We ran rev-vdW-DF2 on an ordered monolayer of the carboxylic acid C13H26O2 (R-COOH → RCOO* + H*, R = dodecyl, H* on a surface anion) on bare monoclinic ZrO₂(001) substrate (2.48 molecules per nm², 2 per cell) (remark: this kind of calculation missed its lab check; such tilts were far too large; includes a rearrangement of the surface) and found that its avg. tail tilt vs. surface normal is 63 °.